Calculated properties

| crystal | space group | system | theory | remark | formation energy [eV] |
|---|---|---|---|---|---|
| WMoS4 | R3m | neutral lithium in an interstitial position, 24-atom cell, from the pure elements | MACE-MPA-0+D3(BJ) (machine-learned potential) | - | -1.61 |
| Si5Ge4Sn | Imm2 | neutral silicon on the tin site, 50-atom cell, from the pure elements | r2SCAN+rVV10 | doubtful: it includes the strain energy of another functional's geometry | -0.33 |
| cubic InAs | F-43m | neutral indium vacancy, 32-atom cell, As-rich | PET-OMat-S (machine-learned potential) | - | 2.66 |
| MoCrC2 | P-3m1 | neutral Mo vacancy, 36-atom cell, from the pure elements | r2SCAN meta-GGA | doubtful: it includes the strain energy of another functional's geometry | 4.85 |
| Ge11Si3 | P1 | neutral germanium vacancy (site 1 of 11), 42-atom cell, Si-rich | DFT (PBEsol) | - | 2.97 |
| KNaBr2F8 | I422 | neutral bromine interstitial, 24-atom cell, from the pure elements | MACE-MPA-0+D3(BJ) (machine-learned potential) | - | 0.67 |
| Al6Sb5As | Pm | neutral antimony vacancy (site 2 of 5), 24-atom cell, from the pure elements | DFT-LDA | doubtful: it includes the strain energy of another functional's geometry | 3.80 |
| beta-Si3N4 | P63/m | neutral nitrogen vacancy (site 2 of 2), 28-atom cell, Si-rich | DFT (PBEsol) | - | 3.35 |
| Cd5Zn5S2Te8 | P1 | neutral Cd vacancy (site 4 of 5), 40-atom cell, from the pure elements | r2SCAN meta-GGA | - | 2.52 |
| Zn3SeTe2 | P3m1 | neutral tellurium on the selenium site (site 2 of 2), 36-atom cell, from the pure elements | DFT (PBEsol) | - | 0.42 |
| BeGePAs | R3m | neutral arsenic on the germanium site, 28-atom cell, from the pure elements | PET-OMat-S (machine-learned potential) | - | 0.93 |
| Au3Ag | C2/m | neutral hydrogen in an interstitial position, 36-atom cell, Au-rich | DFT (PBEsol) | - | 0.69 |